First-principles data

## a free-standing (111) film of 5 cation layers cut from polar orthorhombic (Pca21) Hf0.5Zr0.5O2, polar axis c, Hf and Zr in alternate planes, with 2 H2O taken up on each face and 1 × (H⁺ taken off on the positive face and H⁺ added on the negative face) per 45 Å² cell
r2SCAN+rVV10 results
remark: not checked against measurements; sensitive to the arrangement of H
vacuum level difference between the polar faces (positive minus negative): -0.06 eV
IP − IP_bare (each from the bulk valence band edge and averaged over both faces): -1.08 eV

## vacuum-separated HfO2 (111) slab containing 5 cation planes and constructed from the non-centrosymmetric orthorhombic structure (space group Pca2_1), bulk P along [001], NH3 surface density of 1 per 45 Å² on each of the two faces
r2SCAN+rVV10 results
remark: not checked against measurements; sensitive to the arrangement of H
vacuum level difference between the polar faces (positive minus negative): -1.98 eV
IP − IP_bare (each from the bulk valence band edge and averaged over both faces): -1.33 eV

## vacuum-separated ZrO2 (001) slab containing 6 cation planes and constructed from the non-centrosymmetric orthorhombic structure (space group Pca2_1), c as the polar axis, negative surface decorated with H⁺ and positive surface with OH⁻, 2 of each per 1×2 cell of area 53 Å²
r2SCAN on r2SCAN+rVV10 geometries results
remark: not checked against measurements; sensitive to the arrangement of H
vacuum level difference between the polar faces (positive minus negative): 0.90 eV